DFT results

compound  symmetry  theory  GH [GPa]  Hill-averaged Young's modulus [GPa]  VRH Poisson's ratio  vL (polycrystal) [km s⁻¹]  transverse sound velocity vt of the polycrystalline aggregate [km s⁻¹]  θD from elastic constants [K]
orthorhombic AlInSbBi  Pmm2  DFT (LDA)  21.23  55.21  0.300  3.518  1.880  195.6